Crystal  Symmetry  System  Theory  Remark  Result
a free-standing (001) film of 2 cation layers cut from polar orthorhombic (Pca21) HfO2  -  polar axis c, with 1 × (F⁻ added on the positive face and O replaced by F on the negative face) per 26 Å² cell, faces named by its polarization as cut  LDA on r²SCAN+rVV10 geometries  not checked against measurements; the film left that phase as it relaxed, and what it became depends on the search  surface excess energy per unit area, averaged over the top and bottom surfaces and referenced to the crystal and free HF and H2O at 0 K 1.021 J m⁻²; energy with respect to the bulk monoclinic (P21/c) phase and isolated HF and H2O molecules at 0 K 883.6 meV per cation; vacuum level step across the film (positive-polarization side minus negative-polarization side) 0.92 eV
formation of the [Zr(HPO4)(OH)3(H2O)2]⁻ anion by H⁺ release from aqueous [Zr(HPO4)(OH)2(H2O)3]  -  ligand, in any protonation state: phosphate  ωB97M-V/C-PCM//B3LYP-D4 with no outer waters and a literature proton hydration energy  the same calculation in ωB97M-V/SMD missed its lab check  pK_a at 25 °C -0.1
the aqueous cleavage of the Si-H bond of Si(OSiH3)(SiH3)2-H (a cluster model of silicon's native oxide) by OH⁻  -  3 further explicit waters, etchant at 1 mol/L, associative path  DLPNO-CCSD(T)/CBS//B3LYP-D4 plus ωB97M-V/SMD solvation  this method missed its lab check; rough, as its top isn't a saddle  ΔG‡ at 25 °C (maximum rise in G from the reactants or any prior minimum) 48.2 kJ/mol; log10 of the Eyring rate constant per bond (s⁻¹) at 25 °C and 1 M etchant 4.3
P on Se's site in free-standing monolayer 2H-MoSe2  -  -  rev-vdW-DF2  such values missed their lab check  (+/0) charge transition level above the VBM -0.40 eV; (+/0) charge transition level below the CBM 1.90 eV; ε(+1/0) vs. vacuum -5.94 eV; (0/−) charge transition level above the VBM 0.47 eV; (0/−) charge transition level below the CBM 1.02 eV; ε(0/-1) vs. vacuum -5.06 eV
reaction Ir(acac)(CO)2(g) + 1/2 BH3(g) → Ir(s) + 1/2 BH2OC(CH3)(CHC(CH3)(O))(g) + 2 CHCOH(g) + 1/2 CO2(g)  -  acac: acetylacetonate  CCSD(T) with measured sublimation enthalpies  -  Δ_rH(298 K) 4.18 eV
gaseous Mo(OH)3  -  name: trihydroxomolybdenum  ωB97M-V//ωB97X-D3(BJ)  not checked against measurements; a ground state's spin is unsure  IE_ad 7.51 eV
a shorted capacitor of tetragonal (P4mm) KNbO3 (001) between SrO-ended SrNbO3(001) electrodes  -  17 cation planes thick, ending in NbO2, cubic perovskite SrNbO3 strained to fit the film, abrupt single-domain model  r²SCAN+rVV10  not checked against measurements; sensitive to the k-mesh; carriers spilled into the film in r2SCAN+rVV10, so barriers and fields reflect a pinned band edge, not the interface; rough, as the potential in the film isn't linear  E_z in the film (+z along the out-of-plane polarization) 0.3 MV/cm
4H-SiC  P63mc  interstitial Ti, 4H polytype, charge +3, spin 1/2, about Cs symmetry, nucleus: Si with 4 C at 1.84 to 1.97 Å and 1 Ti at 2.54 Å, 2.54 Å from the atom with the most spin  HSE06 hybrid DFT  -  ∫(ρ↑ − ρ↓) dV over the atom's Voronoi cell 0.018 electrons; s-orbital spin population in the atom's PAW sphere -0.001 electrons; atomic p spin population ρ_p (PAW sphere) -0.007 electrons; d-orbital spin population in the atom's PAW sphere 0.013 electrons
an isolated pair of neutral Ti and Br atoms  -  lowest electronic state found, spin-unrestricted  scalar-relativistic r²SCAN  -  ⟨S²⟩(R = 0.25 Å) 0.75; ⟨S²⟩(R = 0.3 Å) 0.76; ⟨S²⟩(R = 0.35 Å) 0.76; ⟨S²⟩(R = 0.4 Å) 0.75; ⟨S²⟩(R = 0.45 Å) 0.75; ⟨S²⟩(R = 0.5 Å) 0.75
amorphous phase of In-Ga-Zn-O with 3:1:2 cation stoichiometry  -  O atom (neighbours Ga at 1.85 Å (which has 4 O), Zn at 2.04 Å (4 O), In at 2.19 Å (6 O)), melt-quench model no. 1, without defects, 1 eV smearing, energy calibration from the experimental ZnO peak position  r²SCAN with half a core hole  such values missed their lab check; a learned potential made the glass  O K-edge absorption onset at a cross section of 0.25 Mb 531.71 eV; center of gravity of the O K-edge absorption from 528 to 548 eV 538.46 eV; X-ray absorption peak energy E_p (O K edge, 1st of 2 peaks) 534.7 eV; energy of the 2nd of 2 maxima in the oxygen K-edge X-ray absorption spectrum 538.2 eV
gaseous GeMe3  -  name: trimethylgermanium  ωB97M-V//ωB97X-D3(BJ)  -  change in cation energy upon geometry optimization from the neutral structure -1.01 eV; negative-ion energy change on relaxing from the neutral's geometry -0.66 eV
Al/Ta co-doped tetragonal HfO2 (P42/nmc) with 3.12% Al and 3.12% Ta on the cation sites  -  stress-free, Hf30AlTaO64 SQS supercell, one configuration  DFT-LDA  not checked against measurements; the tetragonal cell is distorted, and is tetragonal only on average  shortest axis of the pseudocubic unit cell 4.996 Å; intermediate axis length of the pseudocubic unit cell 4.998 Å; longest cell edge in the pseudocubic setting 5.106 Å
5-layer stack of WS2 in AbA BcB CaC BcB CbC stacking  -  site order: bottom to top, uppercase = anion  rev-vdW-DF2  not checked against measurements  energy of the valence band top measured from the vacuum level above -5.334 eV; conduction band minimum relative to the top vacuum level -4.265 eV
Mo3Al  Pm-3n  Cl interstitial, p(Cl2) = 1 bar, compound formation neglected  r2SCAN meta-GGA  not checked against measurements  log10 of the equilibrium concentration of dissolved Cl in atoms per host atom at 100 °C -92.0; log10 of the equilibrium concentration of dissolved Cl in atoms per host atom at 400 °C -53.2; log10 of the equilibrium concentration of dissolved Cl in atoms per host atom at 800 °C -35.1
bare Al(111) slab  -  N atom (in C2H6N; bonded to 2 C, and to Al of the surface) of the adsorbed product of the step SiMe3(NMe2) → SiMe3* + NMe2*, at a coverage of 0.91/nm²  RPBE ΔSCF on r²SCAN+rVV10 geometries  not checked against measurements; the product may have lower forms  N 1s core-electron binding energy shift (ΔCEBE) from N with 2 C and one Si as bonded neighbours in an isolated DMATMS molecule, adsorbate-free work function added -2.28 eV
the reaction CH2NH2* → CH2NH* + H* on Mo/N-terminated β-Mo2N(001)  -  -  optB88-vdW//rev-vdW-DF2  not checked against measurements; the program warned about an electronic state  reaction energy with each species adsorbed separately -0.42 eV
amorphous In-Ga-Zn oxide (In:Ga:Zn = 1:1:2)  -  O atom (bonded to 2 In, 1 Ga and 1 Zn at 1.93 to 2.30 Å), defect-free, quenched sample 5  r²SCAN with semicore states  such values missed their lab check; a learned potential made the glass  ¹⁷O quadrupole coupling constant (C_Q) -2.17 MHz
H-passivated Si(111) (one H per top-layer Si) after substitution of Cl for H at 7.8 nm⁻²  -  recoil ejection of SiCl from the surface, single trajectory, recoil energy 8.435 eV, whole SiCl group kicked along the outward surface normal, 3 Si–Si bonds to the surface, group's Si atom 2.06 Å below the topmost atom, 1.15 nm² cell, 0 K  r²SCAN molecular dynamics  -  perpendicular kinetic energy E_⊥ of SiCl at 10.16 fs 7.57 eV; perpendicular kinetic energy E_⊥ of SiCl at 21.43 fs 5.56 eV; perpendicular kinetic energy E_⊥ of SiCl at 36.61 fs 3.16 eV; perpendicular kinetic energy E_⊥ of SiCl at 53.55 fs 1.92 eV; perpendicular kinetic energy E_⊥ of SiCl at 78.44 fs 1.17 eV; perpendicular kinetic energy E_⊥ of SiCl at 106.33 fs 0.81 eV
a-SiCN:H with 39 at.% H (modeled as Si36N22C28H54)  -  reaction Si-C + H2S → Si-SH + H-C of one molecule with one Si-C bond, attack on Si bonded to 2 N and 2 C, cleaving one typical 1.84 Å bond to C that carries 2 H and 2 Si, at 106°, 113° and 114° to that bond  r²SCAN+rVV10  the glass is a bond-switching model  ZPE correction to the energy of the reactant complex (relative to the isolated molecule and pristine glass) 0.10 eV; zero-point energy correction to the transition-state energy relative to the free gas and the empty glass 0.02 eV; ZPE(products) − ZPE(free reactant molecule) − ZPE(empty glass) 0.18 eV
8-formula-unit anatase TiO2 supercell with 5 Sn substituted for Ti  -  SG P2, 1 SQS cell, unstressed, ideal-anatase axes a ≤ b, 1 domain, 0 K, const. strain  DFT-LDA  the same calculation in r2SCAN+rVV10 missed its lab check  dielectric constant along b between fields of ±1 MV/cm 15.5; field-induced polarization along b at 1 MV/cm 1.28 μC/cm²; W_st (1 MV/cm, E ∥ b) 0.64 J/cm³
electron-impact dissociative attachment of SiHBrI2 gas forming SiHI2 and Br⁻  -  -  PBE0-D3(BJ)//ωB97X-D3(BJ)  not checked against measurements  thermodynamic threshold energy at 0 K 0.41 eV
gas-phase DI channel e⁻ + HfCl3 → 2e⁻ + HfCl2⁺ + Cl  -  -  PBE0-D3(BJ)//ωB97X-D3(BJ)  not checked against measurements  thermodynamic threshold energy at 0 K 12.64 eV
wurtzite AlN with Ca on 8.33% of the cation sites and Hf on 8.33% of the cation sites  -  (0001) film at 0% biaxial strain, one quasi-random Al40Ca4Hf4N48 cell, single domain  DFT-LDA  the same calculation in r2SCAN+rVV10 missed its lab check  effective piezoelectric coefficient d33,f of a clamped film along the film normal 6.92 pm/V
the gas-phase reaction MoO2 → MoO + O  -  -  a collision-limit estimate on ωB97M(2)//PBE0-D3(BJ)  not checked against measurements  upper-bound log10 k(p→∞) at 200 °C, with k in s⁻¹ -54.4; upper-bound log10 k(p→∞) at 300 °C, with k in s⁻¹ -41.9; upper-bound log10 k(p→∞) at 400 °C, with k in s⁻¹ -33.2
gas-phase dissociation Ir(MeCp)(CO)2 → Ir(CO)2 + MeCp  -  -  PBE0-D3(BJ)//ωB97X-D3(BJ)  not checked against measurements  D_0 4.10 eV
methyl-functionalized amorphous SiO2 (model of SiOCH) with 2.8 Si-CH3/nm² and 1.4 OH/nm²  -  reaction O-H* + HfCpCl3 → O-Hf(C5H5)Cl2* + HCl (HfCpCl3 = trichloro(cyclopentadienyl)hafnium), A = 1.45 nm², P = 10 Pa  transition-state theory on ωB97M-V//r²SCAN+rVV10  not checked against measurements; one patch of a glass that a learned potential made; the slab may have a lower form  Arrhenius activation energy for product desorption into the gas phase at 250 °C 0.25 eV; common logarithm of k_des in s⁻¹ for the volatile product at 250 °C 12.4
hydroxylated bixbyite In2O3(111) slab carrying 3.4 bridge-bonded OH per nm²  -  band of the antisymmetric C-H stretch of CH3 bonded to Si (6 modes per cell) at the reacting site after the step O-H* + SiMe3(NMe2) → O-SiMe3* + HNMe2, 1.8 nm² per periodic cell  rev-vdW-DF2  the product may have lower forms  d_avg of the bonds involved in the stretching mode 1.104 Å
polar orthorhombic (Pca21) HfO2 with Ca on 3.12% of the cation sites and compensating vacancies on 1.56% of the O sites  -  (001) film at -3% biaxial strain, one quasi-random Hf31CaO63 cell, single domain, axis 1 the long one and 3 along the polarization as counted from fluorite  GGA-PBEsol  not checked against measurements; functionals disagree widely  effective piezoelectric coefficient d33,f of a clamped film along the film normal -0.90 pm/V
gas-phase ion-pair formation e⁻ + ZrCp2Me2 → ZrCpMe2⁺ + Cp⁻ + e⁻  -  -  r²SCAN-D4//ωB97X-D3(BJ)  not checked against measurements  thermodynamic threshold energy at 0 K 8.30 eV
InGaZnO4  P2/m  Sb replacing Ga, Ga and Zn ordered in rows, charge +1, spin 1/2, about Cs symmetry, nucleus: O with 1 Ga at 1.88 Å, 1 Sb at 2.02 Å and 1 Zn at 2.03 Å, 2.02 Å from the atom with the most spin, mean of 2 alike  HSE06 hybrid DFT  this charge is never the stable one  atomic p spin population ρ_p (PAW sphere) 0.106 electrons
aqueous cleavage of the Sb-O bond of Sb(OH)2-OSb(OH)2 (a cluster model of the native oxide of a III-V compound of Sb) by HCl  -  associative route in 1 M pre-associated etchant with 3 extra explicit solvent waters  PBE0-D3(BJ)/SMD//B3LYP-D4  this method missed its lab check  complexation free energy at 25 °C (reactant complex minus separated reactants) -4.4 kJ/mol; free-energy difference at 25 °C (first intermediate, an adduct, minus separated reactants) 2.1 kJ/mol; relative free energy of the second transition structure (H transfer) at 25 °C, with the sum of the isolated reactants set to zero 3.7 kJ/mol; G_rel of intermediate 2 (adduct, 25 °C, reference: reactants at infinite separation) -13.3 kJ/mol; Gibbs energy ΔG of the post-reactive complex relative to the reactants at infinite separation (25 °C) -8.4 kJ/mol
interstitial H at the coherent interface of C54 TiSi2(001) with O-terminated α-quartz SiO2(0001)  -  one solute atom in 0.59 nm², cells matched 1:1 at the surfaces, in-plane twist 0.1°, SiO2 strains -2.9% and -3.4%, abc setting ordered shortest to longest  r2SCAN meta-GGA  not checked against measurements; an idealized interface, with no sites tried inside the SiO2  energy of the solute at its most stable segregation site minus that at an interstitial site in bulk TiSi2 -0.58 eV